Calculated properties

Task: estimate the r²SCAN result for Ca2Pt4AlSn3 [#115].
Answer: nearest neighbours (Pt–Sn) 2.61 Å, nearest neighbours (Pt–Al) 2.62 Å and nearest neighbours (Ca–Sn) 3.37 Å

Task: estimate the r²SCAN result for Na4Ce3HoS8 [#166].
Answer: nearest neighbours (Ho–S) 2.77 Å, nearest neighbours (Ce–S) 2.85 Å and nearest neighbours (Na–S) 2.94 Å

Task: estimate the r²SCAN result for Ti4Rh4Pt5 [#87].
Answer: nearest neighbours (Ti–Rh) 2.57 Å and nearest neighbours (Ti–Pt) 2.67 Å

Q: What does r²SCAN give for LiSiB6 [#64]?
A: The nearest neighbours (B–B) is 1.76 Å, the nearest neighbours (Si–B) is 2.02 Å and the nearest neighbours (Li–B) is 2.29 Å.